First-principles data

Within rev-vdW-DF2//r²SCAN+rVV10, the etch step PF3(g) → F (on 2 Mg) + PF2 (on 2 Mg and 1 O), with the surface's Mg-O parted (PF3 breaking its P-F bond) on clean MgO(100) (1.41 nm² surface cell) (remark: not checked against measurements; the product is barely a minimum) is found to have a relative energy of the product (separated reactants = 0) of -0.19 eV.
Within optB88-vdW//rev-vdW-DF2, decomposition of adsorbed CH₃N(C)CH(O)CHN(C)CH₃ to adsorbed CH₃N(C)CHCHO and adsorbed CH₃NC on the Co(0001) surface (remark: not checked against measurements) is found to have an energy of reaction with all species adsorbed separately of -0.43 eV.
the reaction TiF4* → TiF3* + F* on Si/Ti-terminated Ti5Si3(0001) was studied in r²SCAN+rVV10//rev-vdW-DF2 (remark: this method puts whole depositions too far uphill; run without spin, with rev-vdW-DF2's change with spin added; the program warned about an electronic state), where its energy of reaction with all species adsorbed separately equals -1.32 eV.
Within optB88-vdW//rev-vdW-DF2, the reaction Ni(tmeda)Cl* + AlH3Cl* → NiH(tmeda)Cl* + AlH2Cl* on Al-terminated Ni2Al3(10-11) (tmeda: tetramethylethylenediamine) (remark: this method puts whole depositions too far uphill) is found to have an energy of reaction with all species adsorbed separately of -0.11 eV.
the splitting of surface-bound CH₃CH₂I into surface-bound C₂H₅ and one I adatom on Mo(110) with C6H5C2H5 preadsorbed at an areal density of 1.7 nm⁻² (1.75 nm² cell, PhEt: ethylbenzene) was studied in optB88-vdW//rev-vdW-DF2 (remark: not checked against measurements; the search may have missed a lower arrangement of the layer), where its energy of reaction with all species adsorbed separately equals -1.95 eV.
Within optB88-vdW//rev-vdW-DF2, CCHCH₂O(ads) → CCHCHO(ads) + H(ads) on the Pt(111) surface (remark: not checked against measurements) is found to have an energy of reaction with all species adsorbed separately of -0.53 eV.
the decomposition of surface-bound CH₃NC(CH₃)NCH to surface-bound CH₃NC(CH₃)N and CH on aluminum-terminated NiAl(100) was studied in optB88-vdW//rev-vdW-DF2 (remark: not checked against measurements), where its energy of reaction with all species adsorbed separately equals -1.40 eV.
Within ωB97M-V//r²SCAN+rVV10, the ligand transfer Cl* + Hacnac → acnac* + HCl (acnac = 4-iminopent-2-en-2-olate), which hands acnac to a top Cu atom (originally bonded to 3 Cl) on CuCl(110) (1.60 nm² cell) (remark: not checked against measurements; the whole slab distorted, so it may not be the real surface) is found to have a net reaction energy including product desorption, relative to the separated reactants, for the lowest-energy surface form found of 0.61 eV.
the reaction SiH₂I₂* → SiHI₂* + H* on Si-terminated tetragonal WSi₂(112) precovered with 6.4 CH per nm² (surface cell area 1.24 nm²) was studied in RPBE//rev-vdW-DF2 (remark: not checked against measurements; the surface itself rearranges; the layer rearranges into a higher form than its reference, and a lower one may exist), where its energy of reaction with all species adsorbed separately equals -0.82 eV.
the CH₃NCCH* → CH₃N* + CHC* step on the ScSi(010) slab with Sc and Si in its terminating layer (bulk axis order c < a < b) was studied in optB88-vdW//rev-vdW-DF2 (remark: not checked against measurements), where its energy of reaction with all species adsorbed separately equals 0.81 eV.
the surface reaction Si₃H₈(a) → SiH₃SiH₂(a) + SiH₃(a) on Si-terminated NiSi₂(111) with Cl preadsorbed at 8.7 atoms nm⁻² (surface cell area 1.15 nm²) was studied in rev-vdW-DF2 (remark: not checked against measurements; the surface itself rearranges; the layer rearranges into a higher form than its reference, and a lower one may exist; an adsorbed state may be short-lived), where its energy of reaction with all species adsorbed separately equals 1.37 eV.
Within r²SCAN on r²SCAN+rVV10 geometries, the reaction Hf-O + HCl → Hf-Cl + H-O of one molecule with one Hf-O bond in a-HfAl₂O₅ (at one 3.89 Å bond picked for a low transition state and for a low product, with the attacked Hf bonded to 6 O, and the leaving O to 1 Al and 2 Hf at angles of 64°, 67° and 134° to the bond) (remark: the same calculation in r2SCAN+rVV10 missed its lab check on reaction energies; a learned potential made the glass; other bonds change too; the search is unsure in glasses with a metal; the molecule falls apart with no barrier; the attacked bond doesn't fully break; counted from a lower form of the glass) is found to have an energy of reaction from the separated gas molecule and glass, negative when energetically favored of -0.36 eV.
the reaction Al(CH₃)₃* → Al(CH₃)₂* + CH₃* on Al/Sc-terminated Al₃Sc(111) precovered with 8.6 CH₃ per nm² (surface cell area 1.16 nm²) was studied in RPBE//rev-vdW-DF2 (remark: this method puts whole depositions too far uphill), where its energy of reaction with all species adsorbed separately equals 2.00 eV.
Within PBE0-D3(BJ) on r²SCAN+rVV10 geometries, the reaction Si-O + HBr → Si-Br + H-O of one molecule with one Si-O bond in amorphous Si₄₀O₇₀ (SiOₓ, x = 1.75) (typical-bond average, N = 3) (remark: the same calculation in r2SCAN+rVV10 missed its lab check on reaction energies; the glass is a bond-switching model; at some sites the attacked bond doesn't fully break) is found to have an energy of reaction from the separated gas molecule and glass, negative when energetically favored of 1.31 eV.
Within optB88-vdW//rev-vdW-DF2, Si₂H₆* dissociation to 2 SiH₃* on Mo₃Si(110) (Si-terminated) with a preadsorbed N(CH₃)₂ coverage of 3.7 nm⁻² (surface cell area 1.35 nm²) (remark: not checked against measurements; the layer rearranges into a higher form than its reference, and a lower one may exist; an adsorbate has partly split; an adsorbed state may be short-lived; the search may have missed a lower arrangement of the layer) is found to have an energy of reaction with all species adsorbed separately of 0.18 eV.
the reaction Si3H8* + Cl* → SiH3SiH2SiH2* + HCl* on Ni-terminated δ-Ni2Si(100) (axes b < a < c) precovered with 5.7 Cl per nm² (surface cell area 1.05 nm²) was studied in r²SCAN+rVV10//rev-vdW-DF2 (remark: not checked against measurements; an adsorbed state may be short-lived; it may split as it lands; an adsorbate has partly split), where its energy of reaction with all species adsorbed separately equals -0.02 eV.
Within r²SCAN+rVV10//rev-vdW-DF2, SiH₃* → SiH₂* + H* on the Si/Ti-terminated C54-TiSi₂(131) surface (lattice parameters a < b < c) (remark: not checked against measurements) is found to have an energy of reaction with all species adsorbed separately of -0.07 eV.
the reaction (CH3)3CN* → CH3C(CH2)(CH3)N* + H* on Si-terminated tetragonal MoSi2(112) precovered with 7.3 N per nm² (1.24 nm² cell) was studied in optB88-vdW//rev-vdW-DF2 (remark: not checked against measurements; the surface itself rearranges; an adsorbed state may be short-lived; the layer rearranges into a higher form than its reference, and a lower one may exist; the layer has a lower arrangement that the search missed; may include a further rebuilding of the surface), where its energy of reaction with all species adsorbed separately equals -0.78 eV.
The reaction GeCl3* + H* → GeCl2* + HCl(g) (elimination from an adsorbed fragment; the group's Cl leaves with the other site's H, and its Ge atom bonds to that site) at two bonded surface atoms (Ge-GeCl3 and Ge-H) on otherwise passivated Si(110):H surface (1.25 nm² supercell) was studied in HSE06-D3(BJ)//r²SCAN+rVV10 with a ωB97M-V cluster correction (remark: not checked against measurements), where its reaction energy to the separated products equals 2.24 eV, its ΔEr to the adsorbed state, before desorption equals 2.01 eV and its gaseous product desorption energy equals 0.23 eV.
The ligand transfer F* + Sn(acac)2 → acac* + SnF(acac), which hands acac to the added Zn atom (originally bonded to 5 F) on ZnF2(110) with one added ZnF2 unit (1.65 nm² cell) was studied in rev-vdW-DF2//r²SCAN+rVV10 (remark: not checked against measurements), where its ΔE_rxn (separated reactants → separated products) equals -1.09 eV, its reaction energy with products still adsorbed, relative to the separated reactants equals -1.37 eV and its E_des of the gaseous product equals 0.28 eV.
ZrI₂* → ZrI* + I* on the Al-terminated D0₂₃ ZrAl₃(110) surface was studied in optB88-vdW//rev-vdW-DF2 (remark: this method puts whole depositions too far uphill), where its energy of reaction with all species adsorbed separately equals 0.09 eV.
Within r²SCAN+rVV10//rev-vdW-DF2, the reaction HfHCpCl* → HfH(Cp)* + Cl* on Hf/N-terminated HfN(100) (remark: this method puts whole depositions too far uphill) is found to have an energy of reaction with all species adsorbed separately of 0.43 eV.
Within RPBE//rev-vdW-DF2, the reaction SiH2Cl2* → SiH2Cl* + Cl* on Si-terminated PtSi(011) (axes b < a < c) precovered with 3.8 CH3 per nm² (surface cell area 1.58 nm²) (remark: not checked against measurements) is found to have an energy of reaction with all species adsorbed separately of -1.20 eV.
Within RPBE//rev-vdW-DF2, HI* → H* + I* on CH₂CHCH₂-precovered Ir(111) (2.9 CH₂CHCH₂/nm²) (surface cell area 1.03 nm²) (remark: not checked against measurements; an adsorbed state may be short-lived) is found to have an energy of reaction with all species adsorbed separately of -1.02 eV.
Within r²SCAN+rVV10, the etch step SOCl2(g) → 2 Cl (each on 1 Si) + SO (on 1 C and 1 Si) (SOCl2 breaking its S-Cl bond) on bare 4H-SiC(11-20) (1.07 nm² surface cell) (remark: not checked against measurements) is found to have an energy of reaction, separated reactants to product of -3.73 eV.
The etch step (*O)SiF3 + CF2(g) → SiF3-CF2-*O (CF2 inserting into the Si-O back bond; once the site has reacted with 2 HF) on a-SiO₂ with 4.1 F atoms/nm² (initial bond lengths at the reacting Si: Si–F 1.56, 1.57 and 1.57, Si–O 1.60 Å, cleaved bond 1.60 Å, 1.45 nm² supercell) was studied in HSE06-D3(BJ)//r²SCAN+rVV10 (remark: not checked against measurements; an adsorbed atom ends beneath the surface; one patch of a glass that a learned potential made; one site of one small amorphous model; the surface is metastable, as it has a lower form), where its reaction energy from separated reactants to product at the most favorable site found equals -1.03 eV.
the reaction CHCHCCHCH* + O* → CHCHCCHC* + OH* on Rh(100) was studied in RPBE//rev-vdW-DF2 (remark: not checked against measurements), where its energy of reaction with all species adsorbed separately equals 0.26 eV.
Within r²SCAN+rVV10, the reaction Ge-Se + H2S → Ge-SH + H-Se of one molecule with one Ge-Se bond in a-GeSe₂ (breaking one 2.4 Å bond, chosen for its low saddle-point energy, between an attacked Ge with 4 Se ligands and a leaving Se linking 2 Ge at an angle of 81°) (remark: this method missed its lab check on reaction energies; a learned potential made the glass) is found to have an energy of reaction from the separated gas molecule and glass, negative when energetically favored of 0.08 eV.
The reaction Mg-O + HCl → Mg-Cl + H-O of one molecule with one Mg-O bond in a-MgSiO₃ (at one 1.88 Å Mg–O bond chosen for a low-energy product, with the attacked Mg bonded to 4 O and the leaving O bonded to 1 Si and 2 Mg at 118° and 119° to the bond) was studied in r²SCAN+rVV10 (remark: this method missed its lab check on reaction energies; a learned potential made the glass; other bonds change too; the search is unsure in glasses with a metal; the molecule splits at another bond first; the attacked bond doesn't fully break), where its energy of reaction from the separated gas molecule and glass, negative when energetically favored equals -1.76 eV.
Within PBE0-D3(BJ) on r²SCAN+rVV10 geometries, the reaction Si-O + HBr → Si-Br + H-O of one molecule with one Si-O bond in borophosphosilicate glass with three B and two P to 14 Si (modelled as Si28B6P4O75) (at one 1.63 Å bond picked as typical, with the attacked Si bonded to 4 O, and the leaving O to 2 Si at an angle of 141° to the bond) (remark: the same calculation in r2SCAN+rVV10 missed its lab check on reaction energies; the glass is a bond-switching model) is found to have an energy of reaction from the separated gas molecule and glass, negative when energetically favored of 0.87 eV.
Within RPBE//r²SCAN+rVV10, the etch step (*N)2SiF2 + HF(g) → (*N)SiF3 + *NH (HF breaking the Si-N back bond, with a neighbouring group of the surface as the proton's relay; once the site has reacted with 1 HF) on amorphous Si₃N₄ surface terminated with 4.3 NH₂ and 4.3 NH per nm² (at the Si atom initially bonded to two F (1.59, 1.61 Å) and two N (1.73, 1.75 Å), 1.73 Å bond cleaved, 1.16 nm² surface cell) (remark: not checked against measurements; one patch of a glass that a learned potential made; one site of one small amorphous model; other bonds change too; the surface is metastable, as it has a lower form) is found to have a reaction energy from separated reactants to product at the most favorable site found of -1.12 eV.
Within PBE0-D3(BJ) on r²SCAN+rVV10 geometries, the reaction Ca-O + HF → Ca-F + H-O of one molecule with one Ca-O bond in a-CaMgSi₂O₆ (one representative 2.36 Å Ca–O bond, attacked Ca bonded to 6 O, leaving O bonded to 1 Si, 1 Mg and 1 Ca at 104° and 129° to the bond) (remark: the same calculation in r2SCAN+rVV10 missed its lab check on reaction energies; a learned potential made the glass; other bonds change too; the search is unsure in glasses with a metal; the attacked bond doesn't fully break) is found to have an energy of reaction from the separated gas molecule and glass, negative when energetically favored of -0.05 eV.